| formula | case | functional | remark | result |
|---|---|---|---|---|
| bare C54-TiSi2(001) | O atom (bonded to 2 Si and Ti of the surface) of reacted O2 (split into 2 × O (on Si and Ti)), coverage 0.64 per nm² | RPBE ΔSCF on r²SCAN+rVV10 geometries | not checked against measurements; the thin slab distorts; the surface is metastable, as it has a lower form; other products may be lower | work-function-corrected O 1s binding energy shift vs. O with 2 bonded H neighbours in H$_{2}$O vapour (Φ of the adsorbate-free surface added) -4.89 eV |
| Yb-doped polar orthorhombic Hf$_{0.5}$Zr$_{0.5}$O$_{2}$ (Pca2₁) with Yb on 6.25% of cation sites and charge-compensating vacancies on 1.56% of O sites | stress-free, single Hf$_{15}$Zr$_{15}$Yb$_{2}$O$_{63}$ special quasirandom structure, collective polarization reversal through the Pbcm intermediate with oxygen crossing the cation planes | r²SCAN+rVV10 | - | mean anion displacement between the two polarization states, relative to the cations 0.704 Å; mean effective charge of an anion over its switching displacement -2.02 e |